Compound, Case, Method, Remark, Lattice thermal conductivity at 300 K with a boundary scattering length of 20 nm [W/(m K)], Lattice thermal conductivity at 300 K with a boundary scattering length of 100 nm [W/(m K)], Lattice thermal conductivity at 300 K with a boundary scattering length of 1000 nm [W/(m K)]
3C-silicon carbide, "Al on the C site, 1 × 10^20 defects per cm^3, each with charge +1 and 2 unpaired electrons, no phonon scattering by free carriers", PBEsol (partly with r2SCAN force constants) + T-matrix and Boltzmann transport, "the same calculation in r2SCAN missed its lab check on dopants that give free carriers; the defect's scattering is probably a little low; leaves out scattering by the defect's spin or reorientation; may not be converged in the phonon mesh; rough, as its electronic state depends on the k-points; sensitive to a small gap between the defect's levels", 25.3, 48.6, 76.2